Simulation summary

- Ag3PdSb4Sr2 (space group P-4m2): optB88-vdW density of states within about 0.4 eV of the Fermi level 0.367 states/eV per atom
- Co2Ge2Ni2Pd2Si (space group Pm): SOGGA density of states within about 0.4 eV of the Fermi level 0.806 states/eV per atom, spin polarisation near the Fermi level -21.39 %, largest spin moment on one atom 0.603 μB, energy of mixing from Pd2Co2Ni2Ge3 and Pd2Co2Ni2Si3 in the Amm2 structure 5.105 meV/atom
- Ir2Sn2Zn (space group P-3m1), neutral Ir antisite on the Zn site, 30 atoms per supercell: HSE06 density of states within about 0.4 eV of the Fermi level 0.316 states/eV per atom
- IrPt3Sb8 (space group R-3), neutral He interstitial defect, 24 atoms per supercell: r2SCAN density of states within about 0.4 eV of the Fermi level 0.353 states/eV per atom
- C3Ge4Si5 (space group P3m1), Sb at the Ge position (site 1 of 4), 1-in-12 replacement: HSE06 density of states within about 0.4 eV of the Fermi level 0.085 states/eV per atom
- Bi8Ni3Y4 (space group P-4m2), neutral Ni interstitial, 30 atoms per supercell: MS-PBEl density of states within about 0.4 eV of the Fermi level 0.542 states/eV per atom
- BiGe2ScTe5 (space group R3m): rev-vdW-DF2 density of states within about 0.4 eV of the Fermi level 0.235 states/eV per atom
- OZr2 (space group P-3m1), neutral O interstitial, 27 atoms per supercell: LDA density of states within about 0.4 eV of the Fermi level 0.414 states/eV per atom
- PdSb5Ti10 (space group C2), neutral Ti antisite on the Sb site (next to 2 Pd and 8 Ti), 32 atoms per supercell: r²SCAN+SOC density of states within about 0.4 eV of the Fermi level 0.903 states/eV per atom
- AgIrMo5Ti (space group Pmm2), neutral Ag vacancy defect, 32 atoms per supercell: r²SCAN+SOC density of states within about 0.4 eV of the Fermi level 0.910 states/eV per atom
- NiZnAs (space group F-43m), Co substituting for Ni, 1 in 8: TM (remark: doubtful: the cell isn't fully relaxed) density of states within about 0.4 eV of the Fermi level 0.476 states/eV per atom
- BiP2Te3Y6 (space group P-1): r²SCAN+SOC density of states within about 0.4 eV of the Fermi level 0.324 states/eV per atom